DFT results

compound  space group  case  method  remark  result
Ba2HgSb2  Cmc21  (100) surface, 9.7 Å film  HSE06  -  CBM depth below vacuum 2.65 eV
Nb4GeSe8  C2/m  2D form, 2 layers  vdW-DF2  -  WF 5.67 eV
SrMgLaIn  F-43m  -  PBEsol  -  a-axis length 7.927 Å
Fr3Cu3As2  R-3m  neutral V_As, 32-atom cell  PBEsol  doubtful: the moment doesn't fit the electron count, so bands are partly filled on this k-mesh  total spin moment per cell 0.751 μ_B; largest local spin magnetic moment μ_spin 0.038 μ_B
LiCa2NSe  P4/mmm  O_N, 1 in 8  PBEsol  -  energy of substitution -3.21 eV
Ru2CuAl3  Pmma  (100) surface, 10.4 Å film  r²SCAN+SOC  -  surface energy per unit area 2.13 J/m2
Ni6Zn2C  P4/mmm  neutral O_i, 36-atom cell, from the pure elements  vdW-DF2  doubtful: it includes the strain energy of another functional's geometry  formation energy E_f 1.30 eV
La5RuSn2  Pbam  (010) surface, 18.7 Å film  HSE12s  -  calculated bandgap 0.00 eV
cristobalite-type GeO2  P41212  (101) surface, 4.1 Å film  optB86b-vdW  doubtful: it includes the strain energy of another functional's geometry  surface energy per unit area 0.42 J/m2
BaIn4Ga3  P4/mmm  neutral Ga_In, 32-atom cell, from the pure elements  PET-OMat-S (machine-learned potential)  -  formation energy E_f 0.01 eV
SnGeSi10  P3m1  Al_Si (site 9 of 10), 1 in 40  r2SCAN  doubtful  energy of substitution 0.32 eV
MgHfRhGa  F-43m  -  MS0  -  DOS within ~0.4 eV of E_F 0.433 states/eV per atom
ordered CaS0.8Se0.2  C2/m  (110) surface, 7.6 Å film  PBEsol  -  CBM depth below vacuum 2.39 eV
LiSrBi  P4/nmm  (100) surface, 7.2 Å film  PBEsol+D3  -  CBM depth below vacuum 2.61 eV
Sc2Ni2Zn  -  thin (010)-oriented layer, about 8 Å thick (on the ordered crystal's own axes)  optPBE-vdW  -  DOS within ~0.2 eV of E_F 0.961 states/eV per atom
SbTeBr  P3m1  sheet, 2 layers  N12  -  calculated direct gap E_g,dir 0.827 eV